DFT results

Task: estimate the r²SCAN result for the neutral Ti$_{\mathrm{Co}}$ defect in Al$_2$CoTi$_2$ (No. 107) (25-atom simulation cell).
Answer: electronic density of states near the Fermi level (within about 0.4 eV) 0.803 states/eV per atom

Task: estimate the PBEsol result for the neutral Zr$_{\mathrm{Te}}$ defect (next to 4 Zr) in a sheet of ZrTe$_3$ (32-atom simulation cell, Te-rich chemical potentials).
Answer: defect formation energy 4.7 eV

Q: What does vdW-DF3-opt2 give for Ti3In (Pm-3m)?
A: The calculated VBM–CBM gap is 0.0 eV.

Task: estimate the OFR2 result for a neutral Mg-on-Al antisite (site 3 of 6) in MgAl10O16 (R3m) (27-atom cell, from the pure elements).
Answer: defect formation energy 2.7 eV

Q: What does HSE06 give for InAg (Pmma)?
A: The electronic density of states near the Fermi level (within about 0.4 eV) is 0.247 states/eV per atom and the mixing energy relative to Ag and In in the P63/mmc structure is -36.22 meV/atom.

Task: estimate the OFR2 result for the Cr$_{\mathrm{Sn}}$ defect in A15 SnV$_3$ (No. 223) (1 in every 8 substituted) (remark: doubtful: it includes the strain energy of another functional's geometry).
Answer: substitutional energy 0.4 eV

Q: What does HSE06 give for Ag$_2$GeS$_2$Se (No. 36)?
A: The heat of formation is -0.3 eV/atom.

Q: What does PBEsol give for a (11-20)-oriented film of AgBa$_2$Si (film thickness ~9 Å, plane indexed on the ordered lattice, Cu replacing the outermost Ag atoms)?
A: The magnetic moment is 0.0 μB/atom.

Q: What does r²SCAN give for the Au$_{\mathrm{Ge}}$ defect (site 1 of 3) in IrGe$_4$ (No. 152) (1 in every 24 substituted)?
A: The cell length a is 6.230 angstrom, the lattice parameter c is 7.825 angstrom, the average bond length at the dopant site (9 nearest neighbors) is 2.823 angstrom and the ΔV/V (per-atom volumes) is 0.261 %.

Q: What does PET-OMat-S (machine-learned potential) give for Sn substituting for B in Mg3BN3 (P4/mmm) (1 in 4)?
A: The substitutional energy is 5.6 eV.

Q: What does HSE06 give for IrPbNaH$_6$ (No. 216)?
A: The electron band mass is 0.49 mₑ.

Task: estimate the r²SCAN result for vanadium incorporated on the titanium sublattice in Al$_2$Ti$_6$N (No. 225) (1 in every 24 substituted) (remark: doubtful: the cells may differ in a second way, such as a distortion that only some of them made, so their differences needn't come from the stated change).
Answer: substitutional energy 0.2 eV